Simulation summary

* GeSi64 (space group P-43m), (100) surface, ending in Si (out of 8 Si) over 8 Si, 8 Si and 8 Si and, on the other side, ending in 7 Si (out of 8 Si) over GeSi8, 8 Si and 8 Si: DFT-r2SCAN average surface energy 1.27 J/m^2, average isotropic surface stress (positive = tensile) 0.9 N/m
* carbon (space group Fd-3m), Si_C-P_C associate: DFT-HSE06 (remark: the host may rearrange around P_C–Si_C(-3)) defect magnetic moment μ in the q = -3 state 0 Bohr magnetons